DFT results

At the PBE0-D3(BJ)//ωB97X-D3(BJ) level, the gas-phase dissociation PMe3 → PMe2 + CH3 (remark: not checked against measurements) shows a bond dissociation energy at 0 K of 3.02 eV.
According to DFT-r2SCAN, an O atom (bonded to 2 Ga and 1 Zn; 2.83 Å from the defect) at an O vacancy holding two H (charge +2; as one H on metal and a hydroxyl; the missing O was bonded to 3 Ga; nearest metals Ga at 1.8 Å, Ga at 2.4 Å, Ga at 2.8 Å, Ga at 2.9 Å and Ga at 3.1 Å) in In-Ga-Zn oxide (amorphous, 1:4:1 metal atomic ratio) (remark: not checked against measurements; a learned potential made the glass; without the cell's charged background, about 0.2 eV higher per unit of positive charge; with the core hole its sign may differ) has an initial-state O 1s binding-energy shift (relative to its element's mean in the defect-free film) of 0.15 eV and an initial-state O 1s binding-energy shift (relative to the same atom without the defect) of 0.04 eV.
At the DFT-HSE06 level, the Ga-vacancy pair (Ga_Zn–V_Zn) in wurtzite zinc monoxide (P63mc) (charge 0, spin 1/2, about C1 symmetry, nucleus: Zn with 4 O at 1.93 to 2.00 Å, 2.0 Å from the atom with the most spin) (remark: the isotropic part lacks core polarization) shows an isotropic ⁶⁷Zn hyperfine coupling a of -18.6 MHz and an axial ⁶⁷Zn hyperfine coupling b (A∥ = a + 2b) of -1.74 MHz.
According to r²SCAN+rVV10, the reaction MoOF4 → MoOF3* + F* at a full inhibitor layer of acetic acid (bound by AcOH + OH* → C2H3O2* + H2O; 3.4 per nm²), less one molecule per cell, on a-SiO2 slab with 4.1 surface OH per nm² (cell footprint 1.45 nm²) (remark: one patch of a glass that a learned potential made; the slab has a lower form) has a reacting Mo-O distance at the transition state of 1.96 Å, a reacting F-Si distance at the transition state of 1.65 Å, a reacting Mo-F distance at the transition state of 2.35 Å and a reacting O-Si distance at the transition state of 2.22 Å.
According to DFT-r2SCAN, interstitial H in amorphous In-Ga-Zn oxide (In:Ga:Zn = 4:2:3) (charge -1, with H bonded to Zn at 1.69 Å, In at 1.95 Å, and 2.53 Å from the nearest O) (remark: a learned potential made the glass; this method's wavenumbers just missed their lab check) has a highest harmonic wavenumber of H of 1523 cm-1 and a Bader charge of H of -0.46 e.
At the RPBE//rev-vdW-DF2 level, SiHSiH* → 2 SiH* on Ru(10-15) (remark: not checked against measurements; an adsorbate has partly split) shows a reaction energy (each species adsorbed separately) of -0.11 eV.
According to PBE0-D3(BJ)//ωB97X-D3(BJ), the gas-phase protolysis SiH3CH3 + HCl → SiH3Cl + CH4 has a reaction enthalpy at 298 K of -90.0 kJ/mol.
At the rev-vdW-DF2 on r²SCAN+rVV10 geometries level, Mo adatom on free-standing graphene with a divacancy having 4 edge C atoms substituted by O (remark: the same calculation in r2SCAN+rVV10 missed its lab check; a lower state that displaces an atom of the sheet isn't counted) shows a binding energy (at its deepest site, against the free atom, positive if bound) of 2.29 eV and an energy relative to an adatom on the pristine sheet (at its deepest site) of -1.93 eV.
At the ωB97M-V//ωB97X-D3(BJ) level, the gas-phase dissociation Al(nBu)Cl2⁺ → Al(nBu)Cl + Cl⁺ (remark: not checked against measurements) shows a dissociation energy at 0 K of 9.03 eV.
At the r²SCAN-D4/SMD//B3LYP-D4 level, the solution-phase oxidation by HO2⁻ of the Ge–Si linkage in GeH(OH)2–SiH3 (a cluster mimicking SiGe, with water as solvent) (stepwise oxidative pathway, 1 M etchant, 3 added explicit waters) (remark: this method missed its lab check) shows a Gibbs energy of the reactant complex relative to the separated reactants (25 °C) of 2.6 kJ/mol, a Gibbs energy of the first transition state relative to the separated reactants (Si-O forms, 25 °C) of 15.2 kJ/mol, a Gibbs energy of the intermediate relative to the separated reactants (with the bond whole, 25 °C) of -0.4 kJ/mol, a Gibbs energy of the second transition state relative to the separated reactants (Ge-O forms, Ge-Si breaks and O-O breaks, 25 °C) of -7.0 kJ/mol and a Gibbs energy of the product complex relative to the separated reactants (25 °C) of -465.2 kJ/mol.
According to LAK, O on N's site in a stack of monoclinic ZrO2(010) between TiN(001) electrodes with 5.5 more O per nm² (4.3 Å inside the electrode from interface 1, at a site bonded to 6 Ti, 9.2×10¹³ per cm²) (remark: one site in one model) has a Bader charge of the O atom of -1.48 e.
According to transition-state theory on optB88-vdW//r²SCAN+rVV10, the reaction O-H* + HfCp(NMe2)3 → O-Hf(C5H5)(NMe2)2* + HNMe2 (HfCp(NMe2)3 = (cyclopentadienyl)tris(dimethylamido)hafnium) at a full inhibitor layer of benzenethiol (bound by PhSH + OH* → C6H5S* + H2O; 4.2 per nm²), less one molecule per cell, on a-HfO2 slab with 6.7 surface OH per nm² (surface cell area 1.19 nm², p = 10 Pa) (remark: not checked against measurements; a surface atom is drawn up, over an unknown barrier; from a constrained structure, not a true saddle; one patch of a glass that a learned potential made; the true top may be higher; with estimated vibrations) has a Arrhenius activation energy of the reaction from the adsorbed state (250 °C) of 0.90 eV, a log10 of the rate constant of the reaction from the adsorbed state in s⁻¹ (250 °C) of -0.6, a log10 of the reverse rate constant in s⁻¹ (250 °C) of 7.6 and a log10 of the reaction probability per collision (250 °C) of -9.5.